amorphous Al₂O₃ surface with OH at an areal density of 7.2 nm⁻², C atom (in C12H31N4W; bonded to 3 H and C; one of 6 alike) of reacted W(NtBu)2(NMe2)2 (turned into C12H31N4W (with H from the slab, on O)), areal coverage of 0.45 per square nanometer by r²SCAN on r²SCAN+rVV10 geometries (remark: one small patch, and a learned potential made the glass; the surface is metastable, as it has a lower form; other products may be lower) → ground-state Bader charge of C -0.03 e, q_Bader(C) with the core hole (hole charge included) -1.07 e, increase in the adsorbate's Bader electron population with the core hole (an overestimate of the charge transfer) 0.07, highest minus lowest initial-state C 1s core-level shift (CLS) among like atoms 0.32 eV
underdense amorphous InGaZnO₄ of density 4.75 g/cm³, Ga atom (bonded to 4 O at 1.78 to 1.93 Å), no defects, quench #3 by DFT (r2SCAN) (remark: such values missed their lab check; a learned potential made the glass) → ⁷¹Ga quadrupolar coupling constant C_Q 25.2 MHz, EFG tensor asymmetry 0.45
interstitially incorporated Li in amorphous In₂O₃, +1 charge state, average over supercells by DFT (r2SCAN) (remark: not checked against measurements; a learned potential made the glass) → migration energy barrier to a distance of 10 Å, referenced to the lowest site 1.40 eV
perovskite polymorph of SrTiO₃, fully strained (001)-oriented film on CaRuO₃, I4cm symmetry, pseudocubic axes a ≤ b by DFT (LDA) (remark: not checked against measurements; omits the quantum motion that keeps real SrTiO3 non-polar) → average polar displacement of Ti along a 0.000 Å, average polar displacement of Ti along b 0.000 Å, average c-axis polar displacement of titanium atoms 0.083 Å
an isolated pair of neutral Mn and Ge atoms, lowest electronic state found, relative to the separate atoms by scalar-relativistic Hartree-Fock (remark: not checked against measurements) → interaction energy at a separation of 0.6 Å 698.3 eV, interaction energy at a separation of 0.7 Å 420.1 eV, interaction energy at a separation of 0.8 Å 265.0 eV, interaction energy at a separation of 0.9 Å 168.8 eV, interaction energy at a separation of 1 Å 108.1 eV, interaction energy at a separation of 1.1 Å 69.96 eV
methylated amorphous SiO₂ with 2.8 Si-CH₃/nm² and 1.4 OH/nm² (model of SiOCH), reaction HCOOH → O2CH* + H* (by O-H scission, opening one of the surface's Si-O bonds), simulation cell cross-section 1.45 nm² by HSE06-D3(BJ)//r²SCAN+rVV10 (remark: not checked against measurements; one patch of a glass that a learned potential made; the slab may have a lower form) → final-state energy with products adsorbed, relative to reactants at infinite separation 0.27 eV
[Cr(H₂O)₆]^3+ + C₃H₃N₂^- <=> [Cr(C₃H₄N₂)(OH)(H₂O)₄]^2+ + H₂O (aqueous), ligand, in any protonation state: imidazole by PBE0-D3(BJ)/SMD//B3LYP-D4 with no outer waters (remark: the same calculation in ωB97M-V/SMD missed its lab check; the method's mean absolute error on like measurements is 8.8 log units) → lg K for complex formation at 25 °C 28.9
fluorine substituting for oxygen in amorphous indium gallium zinc oxide (In:Ga:Zn = 1:4:1), Fermi energy set to the CBM, with respect to ½F₂ and ½O₂ by DFT (r2SCAN) (remark: a learned potential made the glass; not checked against measurements; some of its traps are shallow in r2SCAN, and may ionise in a larger cell) → σ of the defect formation energy E^f over all sampled sites for q = -1 0.30 eV
C2 adsorbed on Al-terminated theta-CuAl₂(001) by rev-vdW-DF2 → d_min(C–Al), adsorbate C to surface Al 2.02 Å, d_min(C–Cu), adsorbate C to surface Cu 2.09 Å, length of the C–C bond in the adsorbed state 1.39 Å
wurtzite GaN co-doped with Zn (12.5% of cation sites) and Mo (4.17% of cation sites), no applied stress, one SQS realization with cell contents Ga₄₀Zn₆Mo₂N₄₈ by DFT (PBEsol) (remark: the same calculation in r2SCAN+rVV10 missed its lab check; the gap is narrow, which makes responses unsure) → ε∞ perpendicular to c 6.84, ε∞ (E ∥ c) 7.21
the reaction SiH2N(CH3)2* → N(CH3)2* + SiH2* on Mo(321) by rev-vdW-DF2 (remark: not checked against measurements) → energy change of the surface reaction, each species adsorbed on its own -0.76 eV
single Fe atom on S-deficient freestanding monolayer 1H-NbS₂, one S atom removed from the top surface, landing site when arriving from above by rev-vdW-DF2 → Bader charge of Fe 0.29 e, Fe magnetic moment (Hirshfeld) 2.96 Bohr magnetons, total magnetic moment 3.42 Bohr magnetons, shortest Fe–S distance d_min 2.30 Å, shortest Fe–Nb distance d_min 2.60 Å